DFT results

rhombohedral Be<sub>3</sub>W in R-3m; r²SCAN; K<sub>0</sub> 201 GPa
monoclinic CaFe<sub>2</sub>I<sub>8</sub> in C2/m; r²SCAN; K<sub>0</sub> 5 GPa
monoclinic AlBrO<sub>3</sub>Sr<sub>2</sub> in P2<sub>1</sub>/c; r²SCAN; K<sub>0</sub> 53 GPa
monoclinic CuPtSr<sub>2</sub> in P2<sub>1</sub>/m; r²SCAN; K<sub>0</sub> 42 GPa
L12 Mn3Sb in Pm-3m; r²SCAN; K<sub>0</sub> 71 GPa
orthorhombic Al<sub>5</sub>Cu<sub>2</sub>La in Immm; r²SCAN; K<sub>0</sub> 95 GPa
triclinic CrSi<sub>15</sub>Zr<sub>48</sub> in P1; r²SCAN; K<sub>0</sub> 114 GPa
hexagonal Ni<sub>6</sub>TiW in P-6m2; r²SCAN; K<sub>0</sub> 242 GPa
Ni2CoTi3(PO4)6 in R3; r2SCAN+U; K<sub>0</sub> 141 GPa
LiPdAu2O4 in C2/m; r²SCAN; K<sub>0</sub> 122 GPa
monoclinic C<sub>6</sub>TaTi<sub>5</sub> in C2/m; r²SCAN; K<sub>0</sub> 276 GPa
rhombohedral Ag<sub>17</sub>AsPt<sub>9</sub> in R3m; PBEsol; K<sub>0</sub> 157 GPa